crystal & system & theory & remark & transition level above valence band (0/-1) [eV] & transition level below conduction band (0/-1) [eV] \\
\hline
elemental silicon & ($\mathrm{V_{Si}}$ + $\mathrm{Sn_{Si}}$) complex, total spin moment of 2 μB in the 0 charge state and 1 μB in the -1 charge state & DD-r2SCAN & it has rearranged away from the named sites; the spin is unsure & 0.69 & 0.46 \\